Compound & Symmetry & System & Method & Remark & Surface energy [J/m²] & lab value \\
\hline
Ti$_{5}$WCo$_{4}$(1 1 0) slab & No. 123 & 6.4 Å film & HSE06 & doubtful: it includes the strain energy of another functional's geometry & 2.2 & - \\
Ti4VIr3 & I4/mmm & (100) surface, 8.7 Å film & PET-OMat-S (machine-learned potential) & - & 2.1 & - \\
ThCd$_{2}$(11-20) slab & No. 191 & 7.5 Å film & r2SCAN+D3(BJ)-ATM & - & 1.2 & - \\
SrCaZn$_{2}$Si$_{2}$(11-20) slab & No. 164 & 6.3 Å film & BEEF-vdW & doubtful: it includes the strain energy of another functional's geometry & 1.1 & - \\
HfZr$_{3}$Au$_{2}$(1 1 0) slab & No. 99 & 4.6 Å film & r2SCAN+rVV10+SOC & doubtful: it includes the strain energy of another functional's geometry & 2.0 & - \\
hcp aluminum(10-11) slab & No. 194 & 10.9 Å film & rev-vdW-DF2 & doubtful: it includes the strain energy of another functional's geometry & 1.0 & Al (Fm-3m): mean surface energy 1.08 J/m² (solid at melting point) \\
Zr$_{4}$ZnGaC$_{2}$(11-20) slab & No. 187 & 4.9 Å film & SevenNet-l3i5 (machine-learned potential) & - & 1.6 & - \\
Ti$_{3}$Cu$_{2}$(1 1 0) slab & No. 139 & 8.7 Å film & BEEF-vdW & doubtful: it includes the strain energy of another functional's geometry & 1.8 & - \\
TaW$_{2}$Mo$_{4}$(0 1 0) slab & No. 8 & 6.3 Å film & HSE12s & doubtful: it includes the strain energy of another functional's geometry & 4.0 & - \\
NdIrP(1 1 0) slab & No. 109 & 4.3 Å film & r²SCAN & - & 1.2 & - \\
ZrCoBC(1 0 0) slab & No. 129 & 5.0 Å film & SevenNet-0 (machine-learned potential) & - & 2.4 & - \\
CaAl$_{2}$Te$_{4}$(1 0 0) slab & No. 125 & 12.0 Å film & HSE03 & doubtful: it includes the strain energy of another functional's geometry & 0.1 & - \\
La$_{3}$Au$_{4}$Sn$_{2}$(0 1 0) slab & No. 12 & 9.4 Å film & PET-OMat-S (machine-learned potential) & - & 0.9 & - \\
MnNiGe(0 0 1) slab & No. 62 & 7.0 Å film & PBEsol & - & 2.1 & - \\
TiNiAl$_{2}$(0 0 1) slab & No. 63 & 15.6 Å film & MACE-MPA-0 (machine-learned potential) & - & 1.9 & - \\
Ta$_{6}$Nb(1 0 0) slab & No. 12 & 5.1 Å film & PBEsol & - & 2.9 & - \\
WMoGe2 & P-6m2 & (11-20) surface, 6.3 Å film & PET-OMAD-S (machine-learned potential) & - & 2.4 & - \\
TiVGe(0 0 1) slab & No. 129 & 14.0 Å film & r²SCAN & - & 1.9 & - \\
Cr$_{3}$Co(0 0 1) slab & No. 63 & 8.0 Å film & PBEsol & doubtful & 3.2 & - \\
K$_{2}$AgVS$_{4}$(0 1 0) slab & No. 70 & 9.6 Å film & r²SCAN & - & 0.3 & - \\
Ca2PdAl3 & P63/mmc & (10-10) surface, 9.7 Å film & vdW-DF3-opt2 & doubtful: it includes the strain energy of another functional's geometry & 1.0 & - \\
YPd$_{2}$Si$_{2}$(1 0 0) slab & No. 139 & 10.2 Å film & r2SCAN+SOC & - & 1.7 & - \\
CaMgIn(1 0 0) slab & No. 129 & 17.8 Å film & HISS & doubtful: it includes the strain energy of another functional's geometry & 0.8 & - \\
KTlCl$_{2}$(11-20) slab & No. 160 & 6.5 Å film & r2SCAN+SOC & doubtful: it includes the strain energy of another functional's geometry & 0.2 & - \\
Sr3PbTe4 & P4/mmm & (110) surface, 9.8 Å film & LDA & doubtful: it includes the strain energy of another functional's geometry & 0.4 & - \\
Mn$_{5}$Ir(10-10) slab & No. 189 & 7.6 Å film & HSE06 & doubtful: it includes the strain energy of another functional's geometry & 3.0 & - \\
Ti$_{5}$Mn$_{4}$Co(1 1 0) slab & No. 123 & 8.3 Å film & BLYP & doubtful: it includes the strain energy of another functional's geometry & 2.1 & - \\
cesium iodate(1 1 0) slab & No. 31 & 15.0 Å film & MACE-MPA-0 (machine-learned potential) & - & 0.2 & - \\
BaRhIrSn$_{2}$(1 0 0) slab & No. 129 & 4.6 Å film & PBEsol & - & 0.9 & - \\
Ba$_{2}$GaSnAs(0 1 0) slab & No. 11 & 9.2 Å film & PET-MAD-S 1.6 (machine-learned potential) & - & 0.7 & - \\
BaRuIrGe$_{2}$(1 0 0) slab & No. 119 & 17.1 Å film & HISS & doubtful: it includes the strain energy of another functional's geometry & 1.5 & - \\
Sc$_{6}$Se$_{5}$S(0 1 0) slab & No. 12 & 5.7 Å film & r2SCAN+D3(BJ) & - & 1.1 & - \\